| compound | system | theory | remark | result |
|---|---|---|---|---|
| amorphous InGaZnO4 cooled from the melt at 3 K/ps | Ga atom (bonded to 4 O; 2.64 Å from the defect) at an O vacancy (charge +2; the missing O was bonded to 1 In, 1 Ga and 2 Zn; nearest metals Zn at 2.1 Å, In at 2.2 Å, Zn at 2.3 Å, Ga at 2.6 Å and Ga at 3.6 Å) | HSE06 on r²SCAN geometries | such values missed their lab check; a learned potential made the glass; includes a lasting rearrangement of the glass; the sign means little, as η is near 1 | quadrupole coupling C_Q of ⁷¹Ga 21.3 MHz |
| Ga2O3 in the amorphous state | Ga atom (bonded to 5 O at 1.84 to 2.28 Å), undefected host, quenched structure no. 1 | r²SCAN | such values missed their lab check; a learned potential made the glass; the sign means little, as η is near 1 | quadrupole coupling C_Q of ⁷¹Ga -21.5 MHz; field-gradient asymmetry η 0.95 |
| amorphous In-Ga-Zn oxide (In:Ga:Zn = 2:2:1) | Ga atom (bonded to 4 O at 1.86 to 1.92 Å), defect-free, quenched sample 1 | r²SCAN | such values missed their lab check; a learned potential made the glass; the sign means little, as η is near 1 | quadrupole coupling C_Q of ⁷¹Ga -14.3 MHz; field-gradient asymmetry η 0.97 |
| amorphous In-Ga-Zn-O (In:Ga:Zn = 1:3:2) | Ga atom (bonded to 4 O and 1 H; to 4 O without the defect; 1.96 Å from the defect) at an O vacancy holding one H (charge -1; as H on metal; the missing O was bonded to 2 Ga and 1 Zn; nearest metals Zn at 1.9 Å, Ga at 2.0 Å, Ga at 2.7 Å, Ga at 3.2 Å and In at 3.4 Å) | HSE06 on r²SCAN geometries | such values missed their lab check; a learned potential made the glass; metals trap two of the electrons, and in HSE06 such forms are almost never as stable as charge +1 | quadrupole coupling C_Q of ⁷¹Ga -19.4 MHz |
| a-InGaO (In:Ga = 2:1) | Ga atom (bonded to 5 O; 2.42 Å from the defect) at interstitial H (charge -1; as a hydroxyl; nearest metals Ga at 2.4 Å, In at 2.6 Å, In at 2.6 Å, Ga at 2.8 Å and In at 2.9 Å) | LAK on r²SCAN geometries | such values missed their lab check; a learned potential made the glass; metals trap two of the electrons, and in HSE06 such forms are almost never as stable as charge +1 | quadrupole coupling C_Q of ⁷¹Ga -5.6 MHz |
| amorphous In-Ga-Zn-O (In:Ga:Zn = 2:1:1) | Ga atom (bonded to 5 O; to 4 O without the defect; 2.38 Å from the defect) at interstitial H (charge +1; as a hydroxyl; nearest metals Ga at 2.4 Å, In at 2.7 Å, In at 2.8 Å, Ga at 2.9 Å and Zn at 3.0 Å) | r²SCAN | such values missed their lab check; a learned potential made the glass | quadrupole coupling C_Q of ⁷¹Ga -15.4 MHz; field-gradient asymmetry η 0.75 |
| a-InGaO (In:Ga = 1:5) | Ga atom (bonded to 4 O; 3.85 Å from the defect) at an O vacancy holding one H (charge +1; as H on metal; the missing O was bonded to 3 Ga; nearest metals Ga at 1.8 Å, Ga at 1.8 Å, Ga at 2.2 Å, Ga at 3.5 Å and Ga at 3.9 Å) | HSE06 on r²SCAN geometries | such values missed their lab check; a learned potential made the glass | quadrupole coupling C_Q of ⁷¹Ga -10.8 MHz |
| amorphous In-Ga-Zn-O (In:Ga:Zn = 5:1:6) | Ga atom (bonded to 4 O; 3.58 Å from the defect) at interstitial H (charge -1; as H on metal; nearest metals Ga at 1.6 Å, Ga at 2.4 Å, Zn at 2.4 Å, Zn at 2.9 Å and In at 3.2 Å) | r²SCAN | such values missed their lab check; a learned potential made the glass; usually not the lowest form at this charge | quadrupole coupling C_Q of ⁷¹Ga 15.1 MHz; field-gradient asymmetry η 0.73 |
| a-GaZnO (Ga:Zn = 1:1) | Ga atom (neighbours O at 1.77, 1.80 and 1.81 Å; nearest metal Zn at 2.93 Å; 2.48 Å from the defect) at an O vacancy (charge +2; the missing O was bonded to 1 Ga and 3 Zn; nearest metals Ga at 2.5 Å, Zn at 2.6 Å, Zn at 2.7 Å, Zn at 2.8 Å and Ga at 3.6 Å) | HSE06 on r²SCAN geometries | such values missed their lab check; a learned potential made the glass; includes a lasting rearrangement of the glass | quadrupole coupling C_Q of ⁷¹Ga 61.8 MHz; field-gradient asymmetry η 0.20 |
| amorphous In-Ga-Zn-O (In:Ga:Zn = 3:2:1) | Ga atom (bonded to 5 O; to 6 O without the defect; 2.13 Å from the defect) at an O vacancy (charge +2; the missing O was bonded to 3 In and 1 Ga; nearest metals Ga at 2.1 Å, In at 2.3 Å, In at 2.4 Å, In at 2.8 Å and Zn at 2.9 Å) | r²SCAN | such values missed their lab check; a learned potential made the glass; includes a lasting rearrangement of the glass | quadrupole coupling C_Q of ⁷¹Ga 9.4 MHz; field-gradient asymmetry η 0.30 |
| amorphous In-Ga-Zn-O (In:Ga:Zn = 1:2:1) | Ga atom (bonded to 4 O; 3.06 Å from the defect) (the higher in coupling of 2 such) at interstitial H (charge +1; as a hydroxyl; nearest metals Ga at 2.4 Å, Ga at 2.4 Å, Zn at 2.4 Å, Ga at 2.7 Å and Zn at 2.8 Å) | r²SCAN | such values missed their lab check; a learned potential made the glass | quadrupole coupling C_Q of ⁷¹Ga 22.7 MHz; field-gradient asymmetry η 0.36 |
| amorphous In-Ga oxide (In:Ga = 3:1) | Ga atom (bonded to 4 O at 1.82 to 1.92 Å), defect-free, quenched sample 1 | HSE06 on r²SCAN geometries | such values missed their lab check; a learned potential made the glass | quadrupole coupling C_Q of ⁷¹Ga 18.4 MHz |